Simulation summary

[rev-vdW-DF2] the reaction RhCl(PF3)2* + B* → Rh(PF3)2* + BCl* on Rh(211) (remark: the barrier may be far too high, as the path may not begin at the reactant's lowest pose; the path may not begin at the reactant's pose): Rh-Cl separation at the saddle point for the dissociating bond = 2.58 Å, Cl-B separation at the saddle point for the nascent bond = 2.41 Å, magnitude of the TS imaginary frequency with the slab atoms held fixed = 27 cm⁻¹, transition-state net Bader charge of the adsorbate = 0.04 e, ZPE(TS) − ZPE(reactant state) = 0.00 eV